PBEsol, with HSE06's band energies run on BeSiSb2 (No. 33) finished: acoustic phonons' share of the holes' resistance, to the nearest 5% = 20 %, momentum relaxation time of holes = 500 fs, hole mobility from full matrix elements, along the best axis = 4600 cm²/(V s), size of the Seebeck coefficient with 10¹⁸ holes per cm³, by that model = 270 μV/K, holes' density-of-states mass on HSE06's bands = 0.26 mₑ, weighted hole mobility, the mobility times the density-of-states mass to the power 3/2 = 430 cm²/(V s)
PBEsol, with HSE06's band energies run on Sn3AgPt2Zr2Tm (No. 156), carriers: holes finished: acoustic phonons' share of the holes' resistance, to the nearest 5% = 15 %, holes' density-of-states mass on HSE06's bands = 1.48 mₑ
PBEsol, with HSE06's band energies run on 2H epsilon-GaSe finished: acoustic phonons' share of the holes' resistance, to the nearest 5% = 10 %, momentum relaxation time of holes = 28 fs, hole mobility along c, where the crystal is tetragonal, trigonal or hexagonal = 300 cm²/(V s), hole mobility from full matrix elements, along the best axis = 300 cm²/(V s), size of the Seebeck coefficient with 10¹⁸ holes per cm³, by that model = 380 μV/K, holes' density-of-states mass on HSE06's bands = 0.54 mₑ
PBEsol, with HSE06's band energies run on 2H-AlAuO2, carriers: holes finished: acoustic phonons' share of the holes' resistance, to the nearest 5% = 20 %, holes' density-of-states mass on HSE06's bands = 4.39 mₑ
PBEsol, with HSE06's band energies run on chalcopyrite BeCN2, carriers: holes finished: acoustic phonons' share of the holes' resistance, to the nearest 5% = 30 %, holes' density-of-states mass on HSE06's bands = 0.63 mₑ
PBEsol, with HSE06's band energies run on Al3InSb4 (No. 156), carriers: holes finished: acoustic phonons' share of the holes' resistance, to the nearest 5% = 5 %, holes' density-of-states mass on HSE06's bands = 0.36 mₑ
PBEsol, with HSE06's band energies run on AgTmTe2 (No. 164) finished: acoustic phonons' share of the holes' resistance, to the nearest 5% = 5 %, momentum relaxation time of holes = 27 fs, hole mobility along c, where the crystal is tetragonal, trigonal or hexagonal = 92 cm²/(V s), hole mobility from full matrix elements, along the best axis = 180 cm²/(V s), size of the Seebeck coefficient with 10¹⁸ holes per cm³, by that model = 420 μV/K, holes' density-of-states mass on HSE06's bands = 0.62 mₑ
PBEsol, with HSE06's band energies run on SiP (No. 194), carriers: holes finished: acoustic phonons' share of the holes' resistance, to the nearest 5% = 10 %, holes' density-of-states mass on HSE06's bands = 1.53 mₑ
PBEsol, with HSE06's band energies run on Ga4TeSe3 (No. 156), carriers: holes finished: acoustic phonons' share of the holes' resistance, to the nearest 5% = 15 %, holes' density-of-states mass on HSE06's bands = 0.62 mₑ
PBEsol, with HSE06's band energies run on Al2InSb3 (No. 115), carriers: holes finished: acoustic phonons' share of the holes' resistance, to the nearest 5% = 15 %, holes' density-of-states mass on HSE06's bands = 0.31 mₑ
PBEsol, with HSE06's band energies run on WTe2 (No. 194), carriers: holes finished: acoustic phonons' share of the holes' resistance, to the nearest 5% = 25 %, holes' density-of-states mass on HSE06's bands = 1.09 mₑ
PBEsol, with HSE06's band energies run on wurtzite MgTe, carriers: holes finished: acoustic phonons' share of the holes' resistance, to the nearest 5% = 15 %, holes' density-of-states mass on HSE06's bands = 1.54 mₑ
PBEsol, with HSE06's band energies run on InAlTe2 (P63mc), carriers: holes finished: acoustic phonons' share of the holes' resistance, to the nearest 5% = 15 %, holes' density-of-states mass on HSE06's bands = 0.47 mₑ
PBEsol, with HSE06's band energies run on BeGeN2 (No. 122), carriers: holes finished: acoustic phonons' share of the holes' resistance, to the nearest 5% = 25 %, holes' density-of-states mass on HSE06's bands = 1.73 mₑ
PBEsol, with HSE06's band energies run on CdBe5Se6 (P-4m2), carriers: holes finished: acoustic phonons' share of the holes' resistance, to the nearest 5% = 5 %, holes' density-of-states mass on HSE06's bands = 0.80 mₑ
PBEsol, with HSE06's band energies run on Be5Te4S (No. 82), carriers: holes finished: acoustic phonons' share of the holes' resistance, to the nearest 5% = 20 %, holes' density-of-states mass on HSE06's bands = 0.52 mₑ